Crystal	Space group	Method	Volume per atom [Å^3/atom]
NbW2CoAl2	Pmma	MS-B86bl	14.7